1. trigonal KLiRuF6 (potassium lithium ruthenium fluoride) in P312: r²SCAN calculated band gap 0.69 eV
2. trigonal YbRe2O8 (ytterbium rhenium oxide) in P-3m1: r²SCAN+rVV10 electrons per atom (filled shells, O 2p) 4.7, band centre from the valence band top (filled shells, O 2p) -5.84 eV